Calculated properties

Crystal	Symmetry	System	Method	Remark	Result
Heusler MnCo$_{2}$Si	Fm$\bar{3}$m	+3% biaxial strain in the (110) plane	PBEsol+DMFT	-	largest long-lived d-shell local moment in the paramagnetic state 3.364 μB; maximum instantaneous local moment of a d shell 3.554 μB
Ta$_{2}$NbCN$_{2}$	Pm	-	PBEsol+DMFT	-	largest long-lived d-shell local moment in the paramagnetic state 0.066 μB; maximum instantaneous local moment of a d shell 1.607 μB; quasiparticle mass renormalisation 1.020
NbCo$_{2}$Si$_{2}$	I4/mmm	-	PBEsol+DMFT	-	largest long-lived d-shell local moment in the paramagnetic state 0.121 μB; maximum instantaneous local moment of a d shell 1.736 μB; quasiparticle mass renormalisation 1.260
ScMnPt$_{2}$	I4/mmm	-	PBEsol+DMFT	-	largest long-lived d-shell local moment in the paramagnetic state 3.878 μB; maximum instantaneous local moment of a d shell 3.975 μB
AgMnO2	C2/m	-	PBEsol+DMFT	not the ground state	largest long-lived d-shell local moment in the paramagnetic state 3.897 μB; maximum instantaneous local moment of a d shell 3.975 μB
Sr$_{2}$MnSnO$_{6}$	I4/m	-	PBEsol+DMFT	-	largest long-lived d-shell local moment in the paramagnetic state 2.977 μB; maximum instantaneous local moment of a d shell 3.176 μB
FePd	I4$_{1}$/amd	-	PBEsol+DMFT	-	largest long-lived d-shell local moment in the paramagnetic state 2.768 μB; maximum instantaneous local moment of a d shell 2.908 μB
Zr2MnFeRu4	I4/mmm	-	PBEsol+DMFT	-	largest long-lived d-shell local moment in the paramagnetic state 3.566 μB; maximum instantaneous local moment of a d shell 3.744 μB